C3H4KN7O (P21, #4) by r2SCAN meta-GGA → refractive index with the optical electric field at polar angle 68° from the z-axis and azimuthal angle 180° from the x-axis 1.447, index of refraction for b-polarized light 1.638, refractive index with the optical electric field at polar angle 22° from the z-axis and azimuthal angle 0° from the x-axis 1.779